Computed values

Crystal, Space group, Method, Result
MgAl₆SiAs₈, #31, HSE06 hybrid DFT, computed E_g 1.94 eV
BSCl, #150, optB86b-vdW, volume 17.2 Å^3/atom
Ti4V2Ga2Ge4C3, Cmc21, r2SCAN meta-GGA, density ρ 6.04 g/cm3; energy relative to competing phases 53 meV atom⁻¹; cohesive energy per atom 5.39 eV per atom; density of states at the Fermi level 0.30 per eV per atom
Lu2O2Se, P-3m1, r2SCAN meta-GGA, density ρ 9.45 g/cm3; energy relative to competing phases -75 meV atom⁻¹; cohesive energy per atom 6.72 eV per atom